Calculated properties

## one Cr adatom at the A step of Cu(111), the step with a square microfacet
transition-state theory on r2SCAN+rVV10 results
remark: this method missed its lab check on barriers
hopping rate per path along the step edge, at its foot, at 25 °C: 1.5e+09 s⁻¹
hopping rate per path along the step edge, at its foot, at 100 °C: 7.1e+09 s⁻¹
hopping rate per path along the step edge, at its foot, at 250 °C: 4e+10 s⁻¹
hopping rate per path along the step edge, at its foot, at 400 °C: 1e+11 s⁻¹